First-principles data

Calculations on gaseous ReI5 (name: rhenium pentaiodide) with CCSD(T)//ωB97X-D3(BJ) (remark: not checked against measurements; includes a large, rough spin-orbit shift; probably a little low, as the bonds to iodine come out too short) yield a vertical electron detachment energy of the anion of 3.93 eV.

Calculations on gaseous CoCp(CO)(thf) (name: carbonyl(cyclopentadienyl)(tetrahydrofuran)cobalt) with r2SCAN-D4//ωB97X-D3(BJ) (remark: not checked against measurements) yield a negative-ion vertical detachment energy (ion made up of loosely held fragments) of 1.78 eV.

With B2GP-PLYP-D3(BJ)//ωB97X-D3(BJ), we obtain for gaseous Ni(CO)3(CNMe) (name: tricarbonyl(methyl isocyanide)nickel) (remark: not checked against measurements; spin-contaminated) a negative-ion vertical detachment energy (ion made up of loosely held fragments) of 1.37 eV.

With CCSD(T)//ωB97X-D3(BJ), we obtain for gaseous Pt(MeCp)Me (name: methyl(methylcyclopentadienyl)platinum) (remark: not checked against measurements; lacks the spin-orbit correction) a VDE of the anion after isomerisation of 2.38 eV.

Calculations on gaseous ZrCl4(NCMe) (name: (acetonitrile)tetrachlorozirconium) with r2SCAN-D4//ωB97X-D3(BJ) (remark: not checked against measurements) yield a VDE of the anion after isomerisation of 3.33 eV.

With B2GP-PLYP-D3(BJ)//ωB97X-D3(BJ), we obtain for gaseous VCl3(NEt2) (name: trichloro(diethylamido)vanadium) (remark: not checked against measurements) a vertical electron detachment energy of the anion of 3.77 eV.